TaIr [Cmmm] by MACE-MPA-0 (machine-learned potential) => lowest optical phonon frequency at Γ (imaginary shown as negative) -56.07 cm⁻¹